Calculated properties

Crystal & System & Theory & Remark & Stable charge with the Fermi level at the VBM of GaN [e] & Stable charge with the Fermi level at the CBM of GaN [e] \\
\hline
an N dangling bond (backed by three Ga) near the interface of SiO2 on GaN(1-100) & 0.9 Å into the GaN from interface 2 & DFT-r2SCAN & one site in one model; shallow levels aren't counted & 0.00 & -1 \\
an O vacancy near the interface of Al2O3 on GaN(0001) & 1.7 Å into the amorphous Al2O3 from interface 2, the N face, (000-1), of GaN against Al2O3, at a site bonded to 3 Al & DFT-HSE06 & one site in one model; shallow levels aren't counted; the defect moves or rebonds away from this site; a lower structure may be missing & 2 & 0.00 \\